DFT results

DFT (LDA) gives a neutral Cu vacancy (V_Cu) in a sheet of CuAsO2 (pure-element reservoirs, 32-atom supercell) (remark: doubtful: it includes the strain energy of another functional's geometry) a defect formation energy of 0.5 eV. MACE-MPA-0 (machine-learned potential) predicts that the neutral P self-interstitial (P_i) in alpha-SrGeP2O8 (pure-element reservoirs, 48-atom supercell) has a defect formation energy of 3.5 eV. DFT (r2SCAN) gives Sn2BeMgAs4(100) surface (I-4) (t_film = 8.7 Å) a calculated energy gap of 0.8 eV. TM predicts that a neutral Li interstitial in LuF3 (Pm-3m) (32-atom cell, Lu-rich) (remark: doubtful: it includes the strain energy of another functional's geometry) has a defect formation energy of 0.7 eV. hybrid DFT (HSE06) predicts that a substitutional As impurity at the Sb site (As_Sb) in Cu3SbSe4 (I-42m) (1 of 4 replaced) (remark: doubtful: it includes the strain energy of another functional's geometry) has a substitutional energy of 0.4 eV. DFT (PBEsol) predicts that TaCs2BrCl3I2 (Fmm2) has a transverse elastic wave velocity in the polycrystal of 1.142 km s⁻¹ and an elastic-constant Debye temperature TD of 116.0 K. hybrid DFT (HSE06) predicts that SnZn2Au8(100) surface (C2/m) (t_film = 14.1 Å) has an electronic density of states near the Fermi level (within about 0.2 eV) of 0.241 states/eV per atom. r2SCAN+rVV10 gives a substitutional In impurity at the Al site (In_Al) (site 1 of 2) in ordered Sc0.5Al0.5N (P3m1) (1 of 8 replaced) a calculated maximum bandgap in the neighbourhood of the Fermi energy of 3.498 eV and a calculated energy of the lowest unoccupied state relative to the highest occupied state of 3.498 eV.